DFT results

Q: What does r²SCAN with HSE06 band edges give for interstitial Ti in InAlP$_2$ (space group No. 115) (remark: a lower state may be missing; a charge may not be stable; such peaks were too low in GaN)?
A: The E$_{em}$ (radiative e⁻ capture, initial charge +2) is 0.78 eV.

Q: What does r²SCAN+rVV10 with HSE06 band edges give for a Cr substitutional on Al in Al$_4$Sb$_3$As (space group No. 215) (ordered phase of the alloy) (remark: such peaks were too low in GaN; this method missed its lab check on levels)?
A: The emission peak energy for radiative hole capture in charge state -1 is 0.87 eV.